{"compound": "MgPd2Au8", "space_group": "Immm", "method": "r²SCAN", "ρλ figure of merit along the worst transport axis [×10⁻¹⁶ Ω m²]": 13.0}
{"compound": "TaNb2Pd", "space_group": "P4mm", "method": "r²SCAN", "ρλ figure of merit along the worst transport axis [×10⁻¹⁶ Ω m²]": 9.91}
{"compound": "Mg2Pd3In3", "space_group": "P63/mcm", "method": "r²SCAN", "ρλ figure of merit along the worst transport axis [×10⁻¹⁶ Ω m²]": 22.6}
{"compound": "Pt4CuZn", "space_group": "P4/mmm", "method": "r²SCAN", "ρλ figure of merit along the worst transport axis [×10⁻¹⁶ Ω m²]": 13.8}